When GeTe (R3m, No. 160) (polar rhombohedral structure, in tension along [10-10], other stresses relaxed) is calculated with RPBE (remark: the same calculation in r2SCAN missed its lab check; the functionals may not fail in the same way; the crystal gives way abruptly), the theoretical tensile strength, taken at the first true-stress peak is 1.00 GPa.

When a C atom (in C5H9O2; bonded to 2 C and O) of reacted acetylacetone (enol) (turned into C5H9O2 (with H from the slab, on Si)) on Si(110), with one H on each top Si atom (coverage 0.80 per nm²) is calculated with r²SCAN on r²SCAN+rVV10 geometries (remark: other products may be lower), the C Bader charge (ground state) is 0.30 e, the Q_Bader of C (final state, incl. core-hole charge) is -0.61 e and the Bader electrons gained by the adsorbate upon core-hole creation (overestimates the charge transfer) is 0.14.

We ran ωB97M-V/SMD//B3LYP-D4 on the process H2O2 + SiH2(OH)(PH2) → H2O + SiH2(OH)(OPH2) in the aqueous phase (1 M undissociated species in pure water, implicit solvent only) (remark: checked against only a few measurements) and found that its free-energy change ΔG from reactants to products at 25 °C is -398.9 kJ mol⁻¹ and its electronic energy of reaction is -413.6 kJ mol⁻¹.

When the 42° (5 -1 2)/(2 -1 -1) asymmetric grain boundary in MnP-type RhSi is calculated with RPBE (remark: not checked against measurements; a lower structure may exist), the grain boundary energy (γgb) is 1.02 J/m^2.

When W on Si's site in 4H-SiC (P63mc) (on the 2a site with 4 C neighbours at a mean 1.88 Å) is calculated with HSE06, the 300 K emission peak width (FWHM) for capture of a VBM hole by the 0 charge state is 0.43 eV.

We ran r²SCAN ΔSCF on r²SCAN+rVV10 geometries on a C atom (bonded to H and 2 C; one of 3 alike) of intact adsorbed pyridine on dried amorphous SiO2, with strained, exposed Si and 1.4 free OH per nm² (coverage 0.69 per nm²) (remark: its lab check passed, but had no case like this; one small patch, and a learned potential made the glass; the surface is metastable, as it has a lower form; less sure, as electrons probably drifted into a level that the hole pulls down) and found that its C 1s BE (vs. E_vac of the adsorbate-free surface, one-point calibration to experiment) is 291.99 eV.

When O2* on PF3-precovered Ir(111), 2.9 PF3 nm⁻² (1.03 nm² of surface per periodic cell) is calculated with r²SCAN+rVV10//rev-vdW-DF2 (remark: the same calculation in rev-vdW-DF2 missed its lab check on clean surfaces), the energy of adsorption (negative = exothermic) is -1.52 eV and the adsorption energy penalty vs. the clean surface (positive = weaker binding) is 0.03 eV.

We ran ωB97X-D3(BJ) on gaseous Sn(SiH3)3⁺ (singlet, cation of: tris(silyl)tin) and found that its Sn partial atomic charge (Hirshfeld) is 0.46 e and its Hirshfeld charge on each silyl ligand is 0.18 e.